Calculated properties

When an In_Nb center in B-niobia is calculated with DD-RSH-CAM, the off-center displacement of In (charge state 0) is 0.11 Å.